Compound & Symmetry & Theory & Remark & Mixing energy relative to Ti$_3$MoCo$_2$Si$_3$ and Ti$_3$MoCo$_2$Ge$_3$ in the Amm2 structure [meV atom⁻¹] \\
\hline
Ti$_3$MoCo$_2$Si$_2$Ge & Pm, No. 6 & LDA & doubtful: it includes the strain energy of another functional's geometry & -18.25 \\